First-principles data

formula & space group & system & functional & remark & specific residual resistivity (dilute limit) [μΩ cm per at.%] \\
\hline
cubic ScAl2 & Fd-3m & Al monovacancy (V_Al) & LAK + defect scattering theory & not checked against measurements & 24.3 \\